Calculated properties

the reaction CH3C(CH)CHC(C)CH2* + O* → CH3C(C)CHC(C)CH2* + OH* on Ru(10-15)
functional: rev-vdW-DF2
remark: not checked against measurements
Δ$_{r}$E for separately adsorbed species: -0.56 eV

reaction MoH2Cp2* + H* → MoH2(Cp)* + CpH* on Mo(321)
functional: r²SCAN+rVV10//rev-vdW-DF2
remark: this method puts whole depositions too far uphill
Δ$_{r}$E for separately adsorbed species: -0.68 eV